First-principles data

kyanite (Al2SiO5), Ir(Al) defect (site 1 of 4), 1 in 8 | HSE | theoretical largest E_g near the Fermi energy: 4.656 eV | theoretical highest occupied to lowest unoccupied eigenvalue gap: 4.656 eV; vs experimental value: undoped Al2SiO5 (kyanite, P-1): band gap 9.4 eV (300 K, normal-incidence specular reflectance)
CaP2N4 in Cc, neutral V(N) defect (site 2 of 4), 28-atom cell | BEEF-vdW | total spin moment per cell: 1 μ_B | largest on-site spin moment: 0.172 μ_B
ZrAu2Al in Fm-3m, Nb substituting for Zr, 1 in 8 | HSE | energy of substitution: 2.04 eV
ScAg5O9 in P1, close pair | GGA-PBEsol | pair association energy (negative favors association): -0.212 eV
WPt2Ni, (100) film, about 10 Å thick ({110} on the underlying tetragonal axes), with Co for the outermost Ni | GGA-PBEsol | E_vac − E_F: 5.35 eV
Au2SiTe4(101) surface in I-42m, 10.4 Å film | HISS | DOS near E_F (about ±0.2 eV): 0.496 states/eV per atom
ScZrGa4 in Imm2 | PBEsol+SOC | DOS near E_F (about ±0.4 eV): 0.416 states/eV per atom
YAl in Pm-3m, neutral Al(Y) defect, 32-atom cell, Al-rich | HSE (remark: doubtful: it includes the strain energy of another functional's geometry) | ΔE_f: 0.22 eV